With r2SCAN, we obtain for RhAuBe2 (Fm-3m) a modulus of elasticity in shear of 57 GPa and an E of 155 GPa.
Calculations on the (112̄2) surface of C14 Nb₂Ni₃Si with r2SCAN yield a γ_surf of 2.6 J/m^2.
Calculations on LaRhCu (Pnma) with r2SCAN yield a density of 8.65 g/cm³, a signed distance to the hull of all other phases (positive above) of 85 meV/atom, an atomization energy per atom of 4.90 eV/atom and a total DOS at the Fermi energy of 0.38 per eV per atom.
With r2SCAN, we obtain for Ba₂SrTeO₆ (R3̄) a density of 6.12 g/cm³, a signed distance to the hull of all other phases (positive above) of -45 meV/atom and an atomization energy per atom of 5.08 eV/atom.
With the study of a defect (r²SCAN, against HSE06's band edges), we obtain for a nickel dopant on an aluminum site in alpha-alumina (R3̄c) a defect formation enthalpy at mid-gap EF under the growth conditions most favourable to the defect of -0.35 eV.
With RPBE, we obtain for the (001) surface of Ti₁₀Ga₃Sb₃ (Fmm2) (slab: large) an energy of hydrogen adsorption with the revised Perdew–Burke–Ernzerhof (RPBE) functional of -1.07 eV, an energy of nitrogen adsorption with the revised Perdew–Burke–Ernzerhof (RPBE) functional of -2.86 eV and a RPBE adsorption energy difference E_ads(H) − E_ads(N) of 1.79 eV.
With r²SCAN, harmonic, we obtain for Na2CdSiO4 (Pc) a r2SCAN frequency of the lowest optical mode at Γ (negative values denote imaginary frequencies) of 73 cm^-1, an ω_max(Γ) (r2SCAN, no LO-TO splitting) of 928 cm^-1, an ω_min at cell-doubling q-points (r2SCAN, negative if imaginary) of 42 cm^-1, a maximum phonon frequency (r2SCAN) of 967 cm^-1, a mean phonon wavenumber at the r²SCAN level of 370 cm^-1 and a ratio of the frequencies just above and just below the lowest phonon gap in r2SCAN (1 for a gapless spectrum) of 1.07.
Calculations on Ho₅ZnIn₄ (P4/mmm) with r2SCAN (remark: 4f moments left out; the magnetic order is undecided) yield a largest local moment of 0.13 μB, a volume magnetization μ0M of 0.01 T, a spin polarization ratio at the Fermi energy (absolute value) of 5 % and an energy advantage of parallel spin alignment over the best alternative arrangement of 2 meV per magnetic atom.
Calculations on Ni₅IrIn₃Sn₃ (Pmm2) with r2SCAN yield a density of 9.37 g/cm³, a signed distance to the hull of all other phases (positive above) of 25 meV/atom, an atomization energy per atom of 4.14 eV/atom and a total DOS at the Fermi energy of 0.49 per eV per atom.
Calculations on the (001) surface of T2-phase Ta₅GeB₂ with r2SCAN yield a work function φ of 4.6 eV.
With r2SCAN, we obtain for MgFeGaO₄ (P4₁22) a largest local moment of 3.92 μB, a volume magnetization μ0M of 0.00 T and an energy advantage of parallel spin alignment over the best alternative arrangement of -15 meV per magnetic atom.
Calculations on the (100) surface of C15 CaNi2 (Fd-3m) with r2SCAN yield a γ_surf of 1.3 J/m^2.
Calculations on Ba₂Rh₂Sn (C2/c) with r2SCAN yield a density of 7.46 g/cm³, a signed distance to the hull of all other phases (positive above) of -4 meV/atom, an atomization energy per atom of 4.14 eV/atom and a total DOS at the Fermi energy of 0.59 per eV per atom.
Calculations on SrTm₂O₄ (Pnma) with HSE06 (remark: 4f levels left out) yield a calculated energy band gap of 5.4 eV.
Calculations on CrNbS₅ (P2₁/m) with r²SCAN+rVV10 yield a volume of 19 Å3/atom.
With r2SCAN, we obtain for Fe₅Ga₃Si₂ (Cmcm) a volume of 13 Å3/atom.